Calculated properties

Sr2CaGa2P4 (P1) was studied in r²SCAN, where its mean electron effective mass equals 0.43 electron masses.

tetragonal SrAg2Te2 (I4/mmm) was studied in HISS, where its mean electron effective mass equals 0.23 electron masses.

Within HSE06, a sheet of Ge4SSe3 (P21/m) (3 layers) is found to have a mean electron effective mass of 0.19 electron masses.

cubic Cs2GeBr6 (Fm-3m) was studied in BLYP+D3(BJ), where its mean electron effective mass equals 0.48 electron masses.

monoclinic Al3B5N5P3 (Cm) was studied in mTASK, where its mean electron effective mass equals 0.83 electron masses.

Within r²SCAN, monoclinic RbAg2AuSe2 (C2/m) is found to have a mean electron effective mass of 0.38 electron masses.

rhombohedral ordered ZnTe0.75Se0.25 (R-3m) was studied in LDA, where its mean electron effective mass equals 0.17 electron masses.

Within mBEEF, monoclinic Ba2SrMg3O6 (C2) is found to have a mean electron effective mass of 0.46 electron masses.

Pt3SeS5 (Cm) was studied in rev-vdW-DF2 (remark: doubtful), where its mean electron effective mass equals 0.27 electron masses.

orthorhombic Mg2CdS2Se (Cmc2_1) was studied in r²SCAN, where its mean electron effective mass equals 0.24 electron masses.

In2Se2S3 (C2/m) was studied in r2SCAN+D3(BJ), where its mean electron effective mass equals 0.25 electron masses.

orthorhombic ordered Al0.4Ga0.6P (Imm2) was studied in r²SCAN (remark: doubtful), where its mean electron effective mass equals 0.36 electron masses.

Within r2SCAN+D3(BJ), rhombohedral SiBiTe3 (R-3) is found to have a mean electron effective mass of 0.15 electron masses.

BeZnHg3Te5 (Pm) was studied in r²SCAN, where its mean electron effective mass equals 0.04 electron masses.

Within r²SCAN, trigonal TiMn2O6 (P-31m) (remark: not the ground state) is found to have a mean electron effective mass of 0.89 electron masses.

Within HSE06, tetragonal Cu2CrSe4 (P-42m) (remark: doubtful) is found to have a mean electron effective mass of 3.05 electron masses.

triclinic Zn3P2O8 (P-1) was studied in vdW-DF-cx, where its mean electron effective mass equals 0.43 electron masses.

A two-dimensional (2D) nanosheet of monoclinic ordered GaTe0.5Se0.5 (C2/m) (1-layer slab) was studied in r2SCAN+rVV10, where its mean electron effective mass equals 0.21 electron masses.

ZnTaNbN4 (Imma) was studied in mBEEF, where its mean electron effective mass equals 0.18 electron masses.

Within PBEsol, monoclinic CsAuTeSe2 (C2/c) is found to have a mean electron effective mass of 0.25 electron masses.

Within r2SCAN+D3(BJ)-ATM, monoclinic YAgS2 (C2) is found to have a mean electron effective mass of 0.50 electron masses.

tetragonal NaLiTe (P4/nmm) was studied in sX-LDA, where its mean electron effective mass equals 0.20 electron masses.

Within r²SCAN, Cd3ZnSTe2Se (Pm) is found to have a mean electron effective mass of 0.09 electron masses.

Within PBEsol, Fr3Y2LuS6 (C2/m) (remark: doubtful) is found to have a mean electron effective mass of 0.43 electron masses.

Within WC, rhombohedral ZnIn4P4S (R3m) is found to have a mean electron effective mass of 0.06 electron masses.

monoclinic Cs2Rh2SeS3 (Cm) was studied in r²SCAN (remark: doubtful), where its mean electron effective mass equals 0.41 electron masses.

orthorhombic LiAgCuPS4 (Aem2) was studied in r²SCAN (remark: doubtful), where its mean electron effective mass equals 1.14 electron masses.

Within r²SCAN, PbGe3STe3 (Cm) (remark: doubtful: it relaxed to a cell whose proportions differ from the given one's by over 8%) is found to have a mean electron effective mass of 0.22 electron masses.

triclinic CuC4NH3I (P-1) was studied in LDA, where its mean electron effective mass equals 3.04 electron masses.

tetragonal Sr4PbS5 (I4/mmm) was studied in r²SCAN, where its mean electron effective mass equals 0.24 electron masses.

Within SG4, cubic Fr2KYBr6 (Fm-3m) is found to have a mean electron effective mass of 0.35 electron masses.

AlIn3S4 (Pm) was studied in r²SCAN (remark: doubtful: it relaxed to a cell whose proportions differ from the given one's by over 8%), where its mean electron effective mass equals 0.47 electron masses.